Within r²SCAN+rVV10, the reaction Hf-O + NH3 → Hf-NH2 + H-O of one molecule with one Hf-O bond in amorphous HfO2 network (at one 3.55 Å bond picked for a low transition state, with the attacked Hf bonded to 6 O, and the leaving O to 3 Hf at angles of 85°, 95° and 126° to the bond, at the transition state) (remark: a learned potential made the glass; other bonds change too; the attacked bond doesn't fully break) is found to have a Bader charge of the attacked Hf of 2.63 e, a Bader charge of the leaving O of -1.34 e, a Bader charge of the molecule's N of -1.45 e and a Bader charge of the transferred H of 0.53 e.